Simulation summary

PBEsol run on L12 TaCo3 (space group Pm-3m), (111) surface, 8.3 Å film finished: E_vac − EF = 5.00 eV
optB86b-vdW run on NiFeSe2 (space group #164), (11-20) slab, 5.4 Å thick layer (remark: doubtful) finished: E_vac − EF = 5.00 eV
PBE run on VCoP2 (space group #194), (11-20) slab, 4.9 Å thick layer finished: E_vac − EF = 4.90 eV
r²SCAN run on NiFeB2 (space group #11), (010) slab, 9.1 Å thick layer finished: E_vac − EF = 5.27 eV